Calculated properties

Q: What does r2SCAN+rVV10//rev-vdW-DF2 give for Ru(cymene)(tmm) adsorbed on Ru(0001) precovered with 1.9 tmm per nm² (1.59 nm² cell, cymene: p-cymene, tmm: trimethylenemethane) (remark: the same calculation in rev-vdW-DF2 missed its lab check on clean surfaces; it binds differently on the clean surface)?
A: The adsorption energy relative to that on the clean surface (positive = destabilized) is 1.10 eV.